Simulation summary

formula & space group & case & functional & result \\
\hline
BiMnCs & P4/nmm & temperature: 300 & Boltzmann equation in r2SCAN+rVV10 & mean ratio of phonon line width to phonon frequency at 300 K (DFT-BTE, r2SCAN) 1.27 %; ratio of coherence conductivity κ$_c$ to total lattice thermal conductivity κ$_L$ at 300 K (BTE with the r2SCAN functional) 1.75 % \\
MnGe$_7$O$_{16}$ & Cmmm & temperature: 300 & Boltzmann equation in r2SCAN & mean ratio of phonon line width to phonon frequency at 300 K (DFT-BTE, r2SCAN) 0.84 % \\
SnCs$_4$O$_4$ & P-43n & temperature: 300 & Boltzmann equation in r2SCAN & mean ratio of phonon line width to phonon frequency at 300 K (DFT-BTE, r2SCAN) 15.50 % \\
AlCl3 & I4132 & temperature: 300 & Boltzmann equation in r2SCAN & mean ratio of phonon line width to phonon frequency at 300 K (DFT-BTE, r2SCAN) 2.41 % \\
KIO$_3$ & R3c & temperature: 300 & Boltzmann equation in r2SCAN & mean ratio of phonon line width to phonon frequency at 300 K (DFT-BTE, r2SCAN) 19.70 % \\
Rb2MgCl4 & Pnma & temperature: 300 & Boltzmann equation in r2SCAN & mean ratio of phonon line width to phonon frequency at 300 K (DFT-BTE, r2SCAN) 8.31 % \\
VMnPbO$_5$ & Pbam & temperature: 300 & Boltzmann equation in r2SCAN & mean ratio of phonon line width to phonon frequency at 300 K (DFT-BTE, r2SCAN) 3.99 %; ratio of coherence conductivity κ$_c$ to total lattice thermal conductivity κ$_L$ at 300 K (BTE with the r2SCAN functional) 26.25 % \\
ordered WSe$_{1.5}$S$_{0.5}$ & P-6m2 & temperature: 300 & Boltzmann equation in r2SCAN+rVV10 & mean ratio of phonon line width to phonon frequency at 300 K (DFT-BTE, r2SCAN) 0.19 %; ratio of coherence conductivity κ$_c$ to total lattice thermal conductivity κ$_L$ at 300 K (BTE with the r2SCAN functional) 0.06 % \\
CoCrO3 & R-3 & temperature: 300 & Boltzmann equation in r2SCAN & mean ratio of phonon line width to phonon frequency at 300 K (DFT-BTE, r2SCAN) 0.40 %; ratio of coherence conductivity κ$_c$ to total lattice thermal conductivity κ$_L$ at 300 K (BTE with the r2SCAN functional) 0.00 % \\
Cs$_5$ScWO$_{10}$B$_2$ & P2$_1$ & temperature: 300 & Boltzmann equation in r2SCAN & mean ratio of phonon line width to phonon frequency at 300 K (DFT-BTE, r2SCAN) 25.53 % \\
MnZn$_2$S$_3$ & Imm2 & temperature: 300 & Boltzmann equation in r2SCAN & mean ratio of phonon line width to phonon frequency at 300 K (DFT-BTE, r2SCAN) 1.78 %; ratio of coherence conductivity κ$_c$ to total lattice thermal conductivity κ$_L$ at 300 K (BTE with the r2SCAN functional) 0.62 % \\
HgCsSbTe$_3$ & P2$_1$/m & temperature: 300 & Boltzmann equation in r2SCAN & mean ratio of phonon line width to phonon frequency at 300 K (DFT-BTE, r2SCAN) 10.90 % \\